crystal & case & theory & remark & result \\
\hline
Al(CH3)F2 adsorbed on Al-terminated Ni2Al3(10-11) & - & r2SCAN+rVV10//rev-vdW-DF2 & the same calculation in rev-vdW-DF2 missed its lab check on binding energies & harmonic Gibbs free energy of adsorption at 10 Pa and 200 °C -1.25 eV; harmonic Gibbs free energy of adsorption at 10 Pa and 300 °C -0.98 eV; harmonic Gibbs free energy of adsorption at 10 Pa and 400 °C -0.71 eV \\
amorphous HfO$_2$ with an areal OH density of 6.7 groups/nm² & reaction O-H* + Ta(NtBu)(NEt2)3 → O-Ta(NtBu)(NEt2)2* + HNEt2 (first ligand exchange), A = 1.19 nm² per surface cell & r2SCAN+rVV10 & this method missed its lab check on barriers; a barrierless path may exist; crowded by its periodic images; one patch of a glass that a learned potential made & barrier height referenced to the adsorbed state 0.03 eV; apparent activation energy (TS relative to the separated reactants) -1.70 eV \\
a-InGaZnO (In:Ga:Zn = 5:1:3) & O atom (bonded to 2 In and 2 Zn; to 3 In and 1 Zn without the defect; 1.59 Å from the defect) at an O vacancy with one H 3.7 Å away (charge +1; as H on metal; the missing O was bonded to 3 In and 1 Zn; the metals nearest to the vacant site are Zn at 1.6 Å, In at 2.1 Å, In at 2.6 Å, Zn at 3.0 Å and In at 3.0 Å) & r²SCAN & such values missed their lab check; a learned potential made the glass & nuclear quadrupole coupling constant C_Q of ¹⁷O 4.14 MHz; electric-field-gradient (EFG) asymmetry η 0.84 \\
surface reaction CH$_3$C_ads → CH$_3$_ads + C$_{ads}$ at the Al/Co-terminated (110) surface of CoAl & - & rev-vdW-DF2 & not checked against measurements & energy change of the surface reaction, each species adsorbed on its own 0.46 eV \\
reaction of the F⁻ anion with Si(OSiH$_3$)F$_2$–OSiH$_3$ (model compound for SiO$_2$) that cleaves the Si–O linkage in water & 1 extra explicit H2O, 1 M etchant, associative mechanism & ωB97M-V/SMD//B3LYP-D4 & this method missed its lab check; with so few waters the barrier may be far off & effective activation Gibbs energy at 25 °C (maximum rise above the lowest preceding minimum, reactants included) 85.9 kJ/mol; log10 of the Eyring rate constant per bond (s⁻¹) at 25 °C and 1 M etchant -2.3 \\
AlN & interstitial gold atom (Au$_{i}$), defects of charge +1 at 1 × 10²⁰ cm⁻³, no scattering by free electrons or holes & PBEsol (partly with r2SCAN force constants) + T-matrix and Boltzmann transport & the same calculation in r2SCAN missed its lab check on dopants that give free carriers; the defect's scattering is probably a little low; rough, as an atom is too loosely held to be harmonic & mean phonon scattering rate at 2 THz due solely to defect-induced IFC changes 1.3 ns⁻¹; mean phonon scattering rate at 3 THz due solely to defect-induced IFC changes 12 ns⁻¹; mean phonon scattering rate at 4 THz due solely to defect-induced IFC changes 110 ns⁻¹; mean phonon scattering rate at 6 THz due solely to defect-induced IFC changes 150 ns⁻¹; mean phonon scattering rate at 8 THz due solely to defect-induced IFC changes 170 ns⁻¹; mean phonon scattering rate at 12 THz due solely to defect-induced IFC changes 210 ns⁻¹ \\
amorphous In-Ga-Zn oxide (In:Ga:Zn = 4:2:3) & O atom (bonded to 2 In, 1 Ga and 1 Zn; 3.55 Å from the defect) at an O vacancy with one H 2.2 Å away (charge -1; as H on metal; the missing O was bonded to 2 In and 2 Ga; the metals nearest to the vacant site are In at 1.5 Å, Zn at 1.7 Å, In at 2.3 Å, Ga at 2.8 Å and Ga at 3.7 Å) & HSE06 on r2SCAN geometries & such values missed their lab check; a learned potential made the glass; metals trap two of the electrons, and in HSE06 such forms are almost never as stable as charge +1 & nuclear quadrupole coupling constant C_Q of ¹⁷O 2.17 MHz \\
V_O with extra H near the Al$_2$O$_3$-on-4H-SiC(0001) interface & 0.8 Å inside the amorphous Al$_2$O$_3$ layer from interface 1, which it forms with the Si face ((0001)) of 4H-SiC & TASK & one site in one model; one charge is only metastable; the passivant doesn't stay bonded at the defect; the same calculation in HSE06 missed its lab check & E(+2/+1) − E$_V$ in terms of the 4H-SiC valence band edge -1.23 eV \\